When a neutral vacant molybdenum site (site 4 of 4) in TaMo$_4$CN$_4$ (P3m1) (40-atom cell, from the pure elements) is calculated with vdW-DF3-opt2 (remark: doubtful: it includes the strain energy of another functional's geometry), the E$_f$ is 3.41 eV.
When Ca$_3$Mg$_7$Zn$_4$ (C2/m) is calculated with r2SCAN+D3(BJ), the electronic density of states near the Fermi level (within about 0.4 eV) is 0.513 states/eV per atom.
When the (100) La$_3$CoBi surface (I4/mcm) (7.4 Å film) is calculated with DFT (r2SCAN) (remark: doubtful), the electronic density of states near the Fermi level (within about 0.2 eV) is 0.605 states/eV per atom.
We ran r2SCAN+D3(BJ)-ATM on the (100) V$_5$Al surface (Cmmm) (6.4 Å film) and found that its electronic density of states near the Fermi level (within about 0.2 eV) is 1.162 states/eV per atom.
When the (10$\bar{1}$1) Cu$_6$Zn surface (R$\bar{3}$) (12.7 Å film) is calculated with r2SCAN+D3(BJ), the WF is 4.33 eV.
We ran DFT (r2SCAN) on the (10-10) surface of TiPo (P63/mmc) (9.7 Å film) and found that its electronic density of states near the Fermi level (within about 0.2 eV) is 0.990 states/eV per atom.
We ran DFT (r2SCAN) on Hg3Zn12S3As2Se10 (Cm) (far pair) and found that its lattice constant a is 6.911 Å, its b lattice parameter is 12.00 Å, its lattice constant c is 16.90 Å and its shortest As–As distance is 7.610 Å.
When the (101) TaRh surface (P4/mmm) (9.1 Å film) is calculated with DFT (r2SCAN) (remark: doubtful: the cells may differ in a second way, such as a distortion that only some of them made, so their differences needn't come from the stated change), the WF is 4.67 eV.
When Sr6IrRhC6P4N2 (Pm) is calculated with N12, the formation energy from the elements is -0.23 eV atom⁻¹.
We ran optB86b-vdW on the (110) surface of TiPdZnAl (F-43m) (8.7 Å film) (remark: doubtful: it includes the strain energy of another functional's geometry) and found that its surface energy is 1.55 J m-2.
When a neutral Te vacancy (site 8 of 8) in BiSb5SeTe8 (P1) (30-atom cell) is calculated with r2SCAN+D3(BJ), the average outward relaxation of the first-neighbor shell around the defect is -0.130 Å and the max. displacement of host atoms is 0.730 Å.
We ran PBEsol+SOC on the (111) RhNi$_3$ surface (Pm$\bar{3}$m) (4.1 Å film) and found that its surface energy is 2.16 J m-2.